Calculated properties

| formula | system | functional | remark | result |
|---|---|---|---|---|
| interstitial O atom in the vicinity of the a-La₂O₃/a-SiO₂ interface | depth of 1.8 Å in amorphous La₂O₃ from interface 1, 4 La neighbor(s) in charge state +2, 4 La neighbor(s) in charge state -2 | TASK | one site in one model; a metastable level in HSE06; the defect moves or rebonds away from this site; not converged with the cell's size; its depth differs with its charge; the same calculation in HSE06 missed its lab check | +2/+1 trap level above the valence band edge of amorphous La₂O₃ 1.01 eV |
| V_O near the a-La₂O₃/a-HfO₂ interface | 3.2 Å from interface 1 in a-HfO₂, coordinated by 4 Hf | HSE06 | one site in one model; the glass itself may hold the carrier; the defect moves or rebonds away from this site; not converged with the cell's size; a lower structure may be missing; this method missed its lab check | +2/0 trap level above the valence band edge of amorphous La₂O₃ 3.94 eV; separation between the amorphous La₂O₃ conduction-band edge and the +2/0 trap level, E_C − E_t 0.79 eV; +2/0 trap level above the valence band edge of amorphous HfO₂ 4.61 eV; separation between the amorphous HfO₂ conduction-band edge and the +2/0 trap level, E_C − E_t 0.94 eV |